First-principles data

GGA-PBEsol gives Na4AuTl3 (space group P-4m2) (remark: doubtful: it relaxed to a cell whose proportions differ from the given one's by over 8%) a DOS near E_F (about ±0.2 eV) of 0.370 states/eV per atom.

GGA-PBEsol gives monoclinic AlInSb₂ (space group Cm, #8) a shortest distance between indium and a neighbouring atom of 2.976 Å.

PET-OMAD-S (machine-learned potential) predicts that monoclinic HfMg₄O₈Si (space group C2/m, #12) (+2% uniaxial strain along [010]) has a cell volume per atom of 10.8 Å^3/atom.

GGA-PBE predicts that rhombohedral AlAsGaSb (space group R3m, #160) (remark: without LO-TO splitting) has a highest-frequency Γ mode without LO–TO splitting of 314 cm^-1.